Simulation summary

DFT (r2SCAN) run on Ca3Al2O6 in I4/mmm, tetragonal finished: hole mass (harmonic mean over directions) = 1.038 m_e
PBEsol+D3 run on BiPS2I2 in Pm, monoclinic finished: hole mass (harmonic mean over directions) = 0.727 m_e
DFT (r2SCAN) run on Sn6SiO8 in F-43m (remark: doubtful) finished: hole mass (harmonic mean over directions) = 1.477 m_e
DFT (r2SCAN) run on Sc6AlN7 in Immm, orthorhombic finished: hole mass (harmonic mean over directions) = 0.371 m_e
r2SCAN+SOC run on Sn4S7Te in R3m finished: hole mass (harmonic mean over directions) = 0.616 m_e
rev-vdW-DF2 run on ZrPt3S8 in P-3m1, trigonal (remark: doubtful) finished: hole mass (harmonic mean over directions) = 2.127 m_e
BEEF-vdW run on KIBr2 in P63/mmc finished: hole mass (harmonic mean over directions) = 2.180 m_e, elastic constant C11 = 8.97 GPa, elastic constant C12 = 5.83 GPa, elastic constant C13 = 9.54 GPa, elastic constant C33 = 26.73 GPa
DFT (r2SCAN) run on Rb2LaBiTe3S in Pm finished: hole mass (harmonic mean over directions) = 0.923 m_e, highest zone-centre vibration of the computed cell = 211.8 cm⁻¹, energy of mixing from Rb2LaBiTe4 and Rb2LaBiS4 in the P2/m structure = 7.154 meV/atom
DFT-PBEsol run on LiCuInAlTe4 in I-4, tetragonal finished: hole mass (harmonic mean over directions) = 0.405 m_e, shear modulus (Hill average) = 16.15 GPa, Young's modulus (Hill average) = 42.62 GPa, elastic constant C11 = 52.65 GPa, elastic constant C12 = 32.39 GPa, elastic constant C13 = 32.04 GPa
DFT (r2SCAN) run on RbK4AuSb2 in R-3m, rhombohedral finished: hole mass (harmonic mean over directions) = 0.802 m_e
MGGAC run on Mg2Cd4Se5Te in P3m1, trigonal finished: hole mass (harmonic mean over directions) = 0.456 m_e
DFT (r2SCAN) run on CsTlIn2Br4 in P2/m (remark: doubtful) finished: hole mass (harmonic mean over directions) = 1.290 m_e
DFT (r2SCAN) run on Pb3ZnS2Te2 in R3m, rhombohedral (remark: doubtful) finished: hole mass (harmonic mean over directions) = 0.355 m_e
DFT (r2SCAN) run on SrInP in P3m1, trigonal finished: hole mass (harmonic mean over directions) = 0.228 m_e
rMS-RPBEl run on KRb2YI6 in R-3, rhombohedral (remark: doubtful) finished: hole mass (harmonic mean over directions) = 7.657 m_e
DFT-PBEsol run on dolomite-type SrMgC2O6 (remark: doubtful) finished: hole mass (harmonic mean over directions) = 3.680 m_e
DFT-PBEsol run on RbGaGeCl6 in P312, trigonal (remark: doubtful) finished: hole mass (harmonic mean over directions) = 7.024 m_e
PBEsol+D3(BJ) run on MgZn2F6 in P-31m, trigonal finished: hole mass (harmonic mean over directions) = 2.149 m_e
DFT-PBEsol run on ordered Cd0.8Hg0.2Te in I-4, tetragonal finished: hole mass (harmonic mean over directions) = 0.085 m_e, shear modulus (Hill average) = 14.16 GPa, Young's modulus (Hill average) = 38.13 GPa, elastic constant C11 = 56.91 GPa, elastic constant C12 = 31.71 GPa
HISS run on InGa2AlP3Sb in Cm, monoclinic finished: hole mass (harmonic mean over directions) = 0.240 m_e, highest zone-centre vibration of the computed cell = 406.4 cm⁻¹, energy of mixing from In3AlP3Sb and Ga3AlP3Sb in the R3m structure = 14.80 meV/atom
DFT-PBEsol run on AlScGe2O7 in C2, monoclinic (remark: doubtful) finished: hole mass (harmonic mean over directions) = 3.598 m_e
DFT (LDA) run on PoGa2Se4 in I4/m finished: hole mass (harmonic mean over directions) = 0.634 m_e, shear modulus (Hill average) = 21.92 GPa, Young's modulus (Hill average) = 51.57 GPa, elastic constant C11 = 55.74 GPa, elastic constant C12 = -1.58 GPa
SCAN+rVV10 run on ScY2LuO6 in P3m1, trigonal finished: hole mass (harmonic mean over directions) = 0.978 m_e
vdW-DF-C09 run on MgGe2I6 in C2/m finished: hole mass (harmonic mean over directions) = 0.948 m_e